anti-CdCl2-type Cs2O (R-3m) | r²SCAN and r²SCAN+rVV10 | static ε_r: 10.8